GGA-PBEsol predicts that neutral v_{C} (4-fold site) in ZrSiC₂ (space group P6₃mc) (periodic cell with 32 atoms) has an average outward displacement of the defect's nearest neighbors of -0.041 Å and a greatest distance moved by any host atom of 0.092 Å. GGA-PBEsol gives fcc Ir (space group Fm-3m) a unit cell dimension a of 3.831 Å, a ρ of 22.70 g/cm^3, an average distance from each atom to its closest neighbor of 2.709 Å and a minimum interatomic distance of 2.709 Å. In the lab, it shows a = 3.831 Å (fcc, 293 K) and a density of 22.5 g/cm³ (fcc, 293 K). LDA gives a freestanding sheet of ordered In₀.₅Ga₀.₅Se (space group P3m1) (3-layer slab) (remark: doubtful) a CBM depth below vacuum of 4.63 eV. GGA-PBEsol gives Pb_{Al} in ScAlO₃ (scandium aluminate) (space group R32) (1-in-8 replacement) a unit cell dimension a of 5.133 Å, a length of lattice vector c of 13.68 Å, a ⟨d⟩ from the doped site to its 6 NNs of 2.291 Å and an atomic volume change ΔΩ/Ω_0 of 3.661 %. GGA-PBEsol predicts that the (100) surface of GaPO₄ (gallium orthophosphate) (space group I-4) (7.4-Å-thick slab) has an average distance from each atom to its closest neighbor of 1.590 Å, a slab thickness between the outermost nuclei of 6.732 Å and a minimum interatomic distance of 1.461 Å. GGA-PBEsol predicts that ordered GaSb₀.₅P₀.₅ (space group P-4m2) has a mean atomic volume of 24.1 Å³/atom. GGA-PBE gives the (110) surface of chalcopyrite zinc germanium arsenide (space group I-42d) (5.9-Å-thick slab) (remark: doubtful: it includes the strain energy of another functional's geometry) a γ_surf of 0.56 J/m^2. AM05 gives a sheet of TiSn2S6 (space group C2/m) (1 layer) a CBM depth below vacuum of 5.73 eV.